{"formula": "dissociation of adsorbed N₂H₄ into adsorbed NH₂NH and H on CH₂CHCHCH₂-precovered Mo(110) (1.8 CH₂CHCHCH₂ per nm²)", "case": "surface cell area 1.12 nm²", "xc": "rev-vdW-DF2", "remark": "not checked against measurements; the layer has a lower arrangement that the search missed", "reaction energy E_rxn, non-interacting separate adsorbates [eV]": -1.37}
{"formula": "reaction Ir(cod)(Cp)* + H* → Ir(cod)* + CpH* on Ir(211)", "case": "cod: 1,5-cyclooctadiene", "xc": "RPBE//rev-vdW-DF2", "remark": "this method puts whole depositions too far uphill; an adsorbate's ring lies on the surface, and has nearly left its metal", "reaction energy E_rxn, non-interacting separate adsorbates [eV]": -1.85}
{"formula": "reaction cyclo[C(CH3)CH2CH2CHCH]* → MeCpH* + H* on Si-terminated ZrSi2(021) (axes c < a < b)", "case": "MeCpH: 1-methylcyclopentadiene", "xc": "r²SCAN+rVV10//rev-vdW-DF2", "remark": "not checked against measurements", "reaction energy E_rxn, non-interacting separate adsorbates [eV]": -0.23}
{"formula": "glassy SiO₂ of low density", "case": "reaction Si-O + H2 → Si-H + H-O of one molecule with one Si-O bond, scissile bond of 1.64 Å chosen to give a low-energy product, attacked Si center 4-fold coordinated by O, departing O 2-fold by Si with a bond angle of 134°", "xc": "PBE0-D3(BJ) on r²SCAN+rVV10 geometries", "remark": "the same calculation in r2SCAN+rVV10 missed its lab check on reaction energies; the glass is a bond-switching model", "overall reaction energy from the free gas molecule and guest-free glass to the product (negative if downhill) [eV]": 0.27}
{"formula": "amorphous Hf₂Si₂O₅N₂ network", "case": "reaction Si-O + HCl → Si-Cl + H-O of one molecule with one Si-O bond, for one representative 1.67 Å Si–O bond, attacked Si coordinated by 2 O and 2 N, leaving O by 2 Si, Si–O–Si angle 129°", "xc": "PBE0-D3(BJ) on r²SCAN+rVV10 geometries", "remark": "the same calculation in r2SCAN+rVV10 missed its lab check on reaction energies; a learned potential made the glass; other bonds change too; the search is unsure in glasses with a metal", "overall reaction energy from the free gas molecule and guest-free glass to the product (negative if downhill) [eV]": 0.74}
{"formula": "reaction ZrCpCl2* → ZrCpCl* + Cl* on Al-terminated D023-ZrAl3(110)", "xc": "r²SCAN+rVV10//rev-vdW-DF2", "remark": "this method puts whole depositions too far uphill", "reaction energy E_rxn, non-interacting separate adsorbates [eV]": -0.21}
{"formula": "2×1-reconstructed Ge(001), otherwise H-terminated", "case": "reaction BCl2* + H* → BCl* + HCl(g) (elimination from an adsorbed fragment; the group's Cl leaves with the other site's H, and its B atom bonds to that site) at neighbouring atoms of two dimers in one row (Ge-BCl2 and Ge-H), 2.56 nm² surface cell", "xc": "r²SCAN+rVV10", "remark": "not checked against measurements", "reaction energy ΔEr to the isolated products [eV]": 2.25, "reaction energy with products still adsorbed [eV]": 2.03, "energy needed to release the adsorbed product into the gas phase [eV]": 0.22}
{"formula": "reaction Cu(hfac)(cod)* + H* → Cu(cod)* + Hhfac* on Al/Cu-terminated θ-CuAl2(101)", "case": "Hhfac: hexafluoroacetylacetone (enol), cod: 1,5-cyclooctadiene, hfac: hexafluoroacetylacetonate", "xc": "optB88-vdW//rev-vdW-DF2", "remark": "this method puts whole depositions too far uphill", "reaction energy E_rxn, non-interacting separate adsorbates [eV]": 0.23}
{"formula": "GaN(0001) with 75 % F coverage relative to top-layer Ga", "case": "ligand transfer F* + TiCl4 → Cl* + TiFCl3, which hands Cl to a top Ga atom (originally bonded to 3 N and 3 F), 1.40 nm² surface cell", "xc": "r²SCAN+rVV10", "remark": "not checked against measurements; the polar slab has an unscreened field", "energy of the separated products relative to the separated reactants, in the most stable surface configuration found [eV]": -0.67}
{"formula": "elementary step CH₃CHC* + * → CH₂CHC* + H* on Rh(100)", "xc": "rev-vdW-DF2", "remark": "not checked against measurements", "reaction energy E_rxn, non-interacting separate adsorbates [eV]": -0.05}
{"formula": "SiHCH3* dissociation to SiCH3* and H* on C54-phase TiSi2(131) with mixed Si/Ti termination (indexed with a < b < c)", "xc": "r²SCAN+rVV10//rev-vdW-DF2", "remark": "not checked against measurements", "reaction energy E_rxn, non-interacting separate adsorbates [eV]": 0.11}
{"formula": "(110) MgF₂ surface", "case": "ligand transfer F* + SiHCl(CH3)2 → Cl* + SiHF(CH3)2, which hands Cl to a top Mg atom (originally bonded to 5 F), 1.58 nm² surface cell", "xc": "ωB97M-V//r²SCAN+rVV10", "remark": "not checked against measurements; the ligand ends on another atom", "reaction energy from the deepest bound state found to the separated products [eV]": 1.26}
{"formula": "SiClCH₃* → CH₃* + SiCl* on Si/Ti-terminated Ti₅Si₃(0001)", "xc": "optB88-vdW//rev-vdW-DF2", "remark": "not checked against measurements; the program warned about an electronic state", "reaction energy E_rxn, non-interacting separate adsorbates [eV]": -0.15}
{"formula": "the reaction SiH2I2* → SiHI2* + H* on Ru/Si-terminated CsCl-type RuSi(110) precovered with 2.1 tmm per nm²", "case": "0.97 nm² cell, tmm: trimethylenemethane", "xc": "RPBE//rev-vdW-DF2", "remark": "not checked against measurements; the surface itself rearranges; the layer rearranges into a higher form than its reference, and a lower one may exist; it may split as it lands", "reaction energy E_rxn, non-interacting separate adsorbates [eV]": -1.11}
{"formula": "the reaction SiH3Cl* → SiH3* + Cl* on Si-terminated tetragonal WSi2(112) precovered with 4.0 N(CH3)2 per nm²", "case": "1.24 nm² cell", "xc": "r²SCAN+rVV10//rev-vdW-DF2", "remark": "not checked against measurements", "reaction energy E_rxn, non-interacting separate adsorbates [eV]": -0.89}
{"formula": "the reaction SiH2Cl2* → SiHCl2* + H* on Si-terminated IrSi(011) (axes b < a < c) precovered with 8.9 Cl per nm²", "case": "1.57 nm² cell", "xc": "RPBE//rev-vdW-DF2", "remark": "not checked against measurements; the layer rearranges into a higher form than its reference, and a lower one may exist; an adsorbed state may be short-lived", "reaction energy E_rxn, non-interacting separate adsorbates [eV]": 0.68}
{"formula": "hydroxylated anatase TiO2(001), with 4.7 terminal OH per nm²", "case": "reaction O-H* + SiH2Cl2 → O-SiH2Cl* + HCl (first ligand exchange), 1.28 nm² cell", "xc": "rev-vdW-DF2//r²SCAN+rVV10", "remark": "not checked against measurements", "reaction energy ΔE, separated reactants → separated products, at the most favorable site found [eV]": -0.27}
{"formula": "bare TiN(100)", "case": "reaction WF6 → WF5* + F* (dissociative adsorption), 1.16 nm² cell", "xc": "RPBE//r²SCAN+rVV10", "remark": "not checked against measurements; its electronic state is in doubt; the path was followed in a higher electronic state", "reaction energy relative to the separated reactants [eV]": -2.70}
{"formula": "otherwise bare Si(001)-(2×1)", "case": "reaction SnH2* → Sn* + H2(g) (elimination from an adsorbed fragment; the group's H leaves with one of its own H atoms) bridging the two atoms of one dimer (Si and Si), 2.36 nm² surface cell", "xc": "RPBE//r²SCAN+rVV10", "remark": "not checked against measurements", "reaction energy ΔEr to the isolated products [eV]": -0.17}
{"formula": "SiI₃N(CH₃)₂(ads) → N(CH₃)₂(ads) + SiI₃(ads) on Mo/Si-terminated t-MoSi₂(110)", "xc": "r²SCAN+rVV10//rev-vdW-DF2", "remark": "not checked against measurements", "reaction energy E_rxn, non-interacting separate adsorbates [eV]": -0.27}
{"formula": "amorphous InGaZnO₄ network", "case": "reaction Ga-O + H2O → Ga-OH + H-O of one molecule with one Ga-O bond, attack at Ga with 4 O nearest neighbors, breaking a typical 1.84 Å bond to O, which has 2 Ga and 1 Zn neighbors and bond angles of 115° and 122° with that bond", "xc": "r²SCAN+rVV10", "remark": "this method missed its lab check on reaction energies; a learned potential made the glass; other bonds change too; the search is unsure in glasses with a metal; the attacked bond doesn't fully break", "overall reaction energy from the free gas molecule and guest-free glass to the product (negative if downhill) [eV]": 0.78}
{"formula": "bimolecular surface step from Al(N(CH₃)₂)3* + NiCl₂* to Al(N(CH₃)₂)3Cl* + NiCl* on NiAl(100) terminated by Al atoms", "xc": "optB88-vdW//rev-vdW-DF2", "remark": "this method puts whole depositions too far uphill", "reaction energy E_rxn, non-interacting separate adsorbates [eV]": 0.03}
{"formula": "reaction Co(EtCp)2* → Co(cyclo[C(CHCH3)CHCHCHCH])(EtCp)* + H* on Co(0001)", "xc": "rev-vdW-DF2", "remark": "this method puts whole depositions too far uphill; an adsorbate's ring lies on the surface, and has nearly left its metal", "reaction energy E_rxn, non-interacting separate adsorbates [eV]": -0.95}
{"formula": "surface reaction SiH₄_ads + Cl_ads → SiH₃_ads + HCl_ads on Si-terminated Mo₅Si₃(110)", "xc": "optB88-vdW//rev-vdW-DF2", "remark": "not checked against measurements", "reaction energy E_rxn, non-interacting separate adsorbates [eV]": 1.15}